DFT results

| Compound | Symmetry | Method | Result |
|---|---|---|---|
| SrCa₂TeO₆ | P2₁/c | DFT (r2SCAN) | single-crystal elastic constant C11 201 GPa; single-crystal elastic constant C12 80.0 GPa; single-crystal elastic constant C13 62.7 GPa; single-crystal elastic constant C22 220 GPa; single-crystal elastic constant C23 53.5 GPa; single-crystal elastic constant C33 169 GPa |
| NbTe2 | R3m | r²SCAN+rVV10 | Im ε_inter at ħω = 3 eV 9.3; Im ε_inter at ħω = 5 eV 11 |
| Rb₃Ce(BO₃)₂ | P-3m1 | r²SCAN+U | m_n* parallel to the (001) plane 0.67 m0; electron m* (∥ c) 0.44 m0 |
| Ba3Al2As4 | Pnma | hybrid DFT (HSE06) | theoretical E_g^dir 1.75 eV; theoretical band gap with SOC 1.69 eV |
| K₂Co₂PdSe₄ | Fmmm | DFT (r2SCAN) | theoretical E_g^dir 0.68 eV |
| LaMg₂SnGe | I4mm | DFT (r2SCAN) | Im ε_inter at ħω = 0.5 eV 32; Im ε_inter at ħω = 0.75 eV 28; Im ε_inter at ħω = 1 eV 23; Im ε_inter at ħω = 1.25 eV 14; Im ε_inter at ħω = 1.5 eV 15; Im ε_inter at ħω = 2 eV 19 |
| Cu₄Zn₈In | I4/mmm | DFT (r2SCAN) | L* 92; colour parameter a* 1; b* 0.00; chroma in the CIE L*a*b* colour space 1 |
| KCe2AgSe4 | Cmcm | r²SCAN+rVV10 | mean net atomic charge of K from Bader analysis 0.83 e; mean net atomic charge of Ag from Bader analysis 0.16 e; mean net atomic charge of Ce from Bader analysis 1.80 e; mean net atomic charge of Se from Bader analysis -1.15 e |
| LaCoGa | P2₁/c | DFT (r2SCAN) | electron occupation of the 5d subshell per lanthanum atom 2.3; lanthanum 5d band centre (filled states only, Fermi level at zero) -2.21 eV; electron occupation of the 4f subshell per lanthanum atom 0.3; lanthanum 4f band centre (filled states only, Fermi level at zero) -1.28 eV; electron occupation of the 3d subshell per cobalt atom 7.9; cobalt 3d band centre (filled states only, Fermi level at zero) -1.56 eV |
| C₁₈H₂₄K₂O₈S₂ | P-1 | hybrid DFT (HSE06) | theoretical E_g^dir 5.16 eV; theoretical band gap with SOC 5.13 eV |
| K₂Nb₃Br₉ | C2/m | hybrid DFT (HSE06) | theoretical E_g 1.43 eV |
| Ba₂In₃Sn | Cm | DFT (r2SCAN) | formation energy per atom -0.64 eV atom⁻¹ |